{"formula": "thermal ALD of Mo on Mo(110) from Mo(acac)3, then H2O2", "case": "doses: 10 Pa for 2 s then 100 Pa for 10 s, with 5 s purges, acac: acetylacetonate", "xc": "a mean-field microkinetic model on optB88-vdW//rev-vdW-DF2 (worse than guessing on published processes)", "remark": "this model missed its lab check; the precursor already loosens a ligand as it lands; the model has no sink for the precursor's carbon, so any that stays limits growth; saturation is unsure, as dense layers rebuild the surface; self-limited growth, with solid MoO2 favoured", "net growth per cycle (GPC) of Mo at 400 °C [atoms/nm²]": 1.2}
{"formula": "perovskite SrTiO₃ supercell of 8 formula units with 1 Ti replaced by In and another 1 by Ta", "case": "lowest in energy of the arrangements tried, cell shape and volume relaxed, space group P1", "xc": "r2SCAN+rVV10", "remark": "not checked against measurements; functionals give different space groups", "mean Sr–X distance (X = bonded atom) [angstrom]": 2.721, "minimum bond length around Sr [angstrom]": 2.485, "effective coordination number of Sr": 10.5, "maximum deviation of strontium from its ideal crystallographic position [angstrom]": 0.16, "mean Ti–X distance (X = bonded atom) [angstrom]": 1.950, "minimum bond length around Ti [angstrom]": 1.842}
{"formula": "BO* on Si-terminated C54-TiSi₂(111)", "xc": "rev-vdW-DF2", "net charge of the adsorbed species by Bader analysis [e]": -0.58, "ΔWF on adsorption, 1.36 nm² per adsorbate [eV]": 0.60, "highest harmonic wavenumber of the adsorbate [cm-1]": 1706}
{"formula": "a Si dangling bond (backed by three Si) near the interface of HfO2 on Si(001)", "case": "0.6 Å into the Si from interface 1, the upper (001) face of Si against HfO2, total charge 0, reaction: among the atoms of Si• + HF, a step that breaks Si-Si, Hf-F and O-H and forms Si-F, Si-H and O-Hf", "xc": "r2SCAN+rVV10 + transition-state theory with a kT/h prefactor", "remark": "one path at one site in one model; a more direct path may be much lower; an end point may not be fully relaxed; more than one step, with one saddle converged; not checked against measurements", "log10 kf (kf in s⁻¹, ZPE-corrected) at 125 °C": -4.3, "log10 kf (kf in s⁻¹, ZPE-corrected) at 400 °C": 3.0}
{"formula": "pristine MgO(100)", "case": "etch step *Mg + *OH + HBr(g) → *Mg-Br + H2O(g) (HBr turning OH into H2O; once the site has reacted with 1 HBr), simulation cell of 1.41 nm²", "xc": "transition-state theory on RPBE//r2SCAN+rVV10", "remark": "not checked against measurements; a barrierless path may exist; the products lie above the transition state", "decadic logarithm of the barrier-crossing frequency per vacant site in s⁻¹ from the gas at 1 Torr and 250 °C": -3.7, "decadic logarithm of the barrier-crossing frequency per vacant site in s⁻¹ from the gas at 1 Torr and 600 °C": -0.9, "log10 of the forward rate constant (s⁻¹) at 25 °C, starting from the adsorbed reactant": -2.5, "log10 of the forward rate constant (s⁻¹) at 250 °C, starting from the adsorbed reactant": 4.2, "log10 of the forward rate constant (s⁻¹) at 600 °C, starting from the adsorbed reactant": 7.7}
{"formula": "dissociation of adsorbed CH₂CH into adsorbed C₂H₂ and H on Ru(101̄1)", "xc": "optB88-vdW//rev-vdW-DF2", "remark": "not checked against measurements", "reaction energy at infinite separation of the adsorbed species [eV]": -0.56}
{"formula": "amorphous Si₄₄N₆₂H₂₆ (a model of SiN:H at 20 at.% H concentration)", "case": "one CH4 molecule, lowest-energy interstitial site of one cell, centre 2.1 Å from the nearest pristine host atom, shortest nonbonded contact H···H 1.76 Å, static configuration", "xc": "r2SCAN+rVV10", "remark": "the glass is a bond-switching model", "7th highest harmonic frequency of the guest (host atoms fixed) [cm-1]": 1330, "8th highest harmonic frequency of the guest (host atoms fixed) [cm-1]": 1320, "9th highest harmonic frequency of the guest (host atoms fixed) [cm-1]": 1300, "10th highest harmonic frequency of the guest (host atoms fixed) [cm-1]": 440, "11th highest harmonic frequency of the guest (host atoms fixed) [cm-1]": 320, "12th highest harmonic frequency of the guest (host atoms fixed) [cm-1]": 280}
{"formula": "Hf₅Si₃", "sg": "P6₃/mcm, no. 193", "xc": "RPBE//rev-vdW-DF2", "remark": "not checked against measurements", "harmonic ΔG of formation at 200 °C [eV atom⁻¹]": -0.706, "harmonic ΔG of formation at 300 °C [eV atom⁻¹]": -0.703, "harmonic ΔG of formation at 400 °C [eV atom⁻¹]": -0.700}
{"formula": "pristine Cu(111)", "case": "reaction C6H13S* + H2 → HexSH + H* at a full inhibitor layer of hexanethiol (bound by HexSH → C6H13S* + ½ H2; 6.1 per nm²), 10 Pa gas pressure, 1.48 nm² cell", "xc": "transition-state theory on r2SCAN+rVV10", "remark": "this method missed its lab check on layers' densities and losses", "kB T² d ln k_des/dT for the gaseous product at 250 °C [eV]": 1.29, "log₁₀ of the Arrhenius prefactor for desorption of the gaseous reaction product, in s⁻¹, at 250 °C": 19.5, "log10 of the rate coefficient for desorption of the gaseous product in s⁻¹ at 250 °C": 7.0}
{"formula": "a-Al₂O₃ with an OH site density of 7.2 sites/nm²", "case": "reaction O-H* + Hf(MeCp)2Me(OMe) → O-Hf(MeCp)2Me* + MeOH (Hf(MeCp)2Me(OMe) = methoxo(methyl)bis(methylcyclopentadienyl)hafnium), 10 Pa gas pressure, 2.22 nm² cell", "xc": "transition-state theory on r2SCAN+rVV10", "remark": "this method missed its lab check on sticking probabilities; a lower path may exist; includes a rearrangement of the surface; one patch of a glass that a learned potential made; the slab has a lower form; with estimated vibrations", "log10 of the site-normalized net reaction rate in s⁻¹ at 150 °C, with competing channels neglected": 2.7, "log10 of the site-normalized net reaction rate in s⁻¹ at 250 °C, with competing channels neglected": 1.3, "log10 of the site-normalized net reaction rate in s⁻¹ at 350 °C, with competing channels neglected": 0.4, "log10 of the site-normalized net reaction rate in s⁻¹ at 450 °C, with competing channels neglected": -0.3}
{"formula": "gas-phase DEA reaction ZrHCl₃ + e⁻ → ZrHCl₂⁻ + Cl", "xc": "ωB97M-V//ωB97X-D3(BJ)", "remark": "not checked against measurements; a ground state's spin is unsure", "thermochemical onset at 0 K [eV]": 3.76}
{"formula": "amorphous Ga2O3", "case": "Ga atom (bonded to 4 O and 1 H; to 5 O without the defect; 1.97 Å from the defect) at an O vacancy holding two H (charge 0; as two H on metals; the missing O was bonded to 4 Ga; nearest metals Ga at 1.8 Å, Ga at 2.1 Å, Ga at 2.2 Å, Ga at 2.3 Å and Ga at 3.2 Å)", "xc": "LAK on r2SCAN geometries", "remark": "such values missed their lab check; a learned potential made the glass", "C_Q(⁷¹Ga) [MHz]": 15.2}
{"formula": "(100)-oriented orthorhombic Hf₀.₅Zr₀.₅O₂ on amorphous SiO₂", "case": "Zr atom (bonded to 7 O at 2.09 to 2.32 Å; 3.8 Å from the defect's centre; 3.6 Å into the orthorhombic Hf0.5Zr0.5O2 from the interface) at interstitial H (charge +1; 2.2 Å into the orthorhombic Hf0.5Zr0.5O2 from the interface) in a stack", "xc": "r2SCAN ΔSCF on HSE06 geometries", "remark": "atoms' shifts narrowly missed their lab check; one small model of the interface; the alloy is an ordered stand-in", "core-level Zr 3d binding-energy shift (relative to the mean line inside the orthorhombic Hf0.5Zr0.5O2 without the defect) [eV]": 0.17}
{"formula": "low-density non-crystalline InGaZnO₄ (mass density 5.24 g/cm³)", "case": "Ga atom (bonded to 4 O; 3.45 Å from the defect) at interstitial H (charge -1; as H on metal; nearest metals In at 1.7 Å, Ga at 2.7 Å, Zn at 3.0 Å, Zn at 3.3 Å and Ga at 3.5 Å)", "xc": "LAK on r2SCAN geometries", "remark": "such values missed their lab check; a learned potential made the glass; usually not the lowest form at this charge", "C_Q(⁷¹Ga) [MHz]": 16.6}
{"formula": "Al at Hf's lattice site in an m-HfO₂(010) stack between TiN(001) electrodes", "case": "in m-HfO₂, 3.3 Å from the outermost atomic plane of the electrode at interface 1, coordinated by 7 O, 9.4×10¹³ cm⁻²", "xc": "r²SCAN", "remark": "one site in one model", "electrons donated by the defect to the electrode (Bader)": -0.50, "nearest-neighbour distance of the Al atom (Al–O) [angstrom]": 1.77, "Bader partial charge of Al [e]": 2.59}
{"formula": "reaction Al(acac)(CH3)* → Al(acac)* + CH3* on Co(0001)", "case": "acac: acetylacetonate", "xc": "r2SCAN+rVV10//rev-vdW-DF2", "remark": "the same calculation in rev-vdW-DF2 missed its lab check", "Ea from the adsorbed reactant [eV]": 1.02}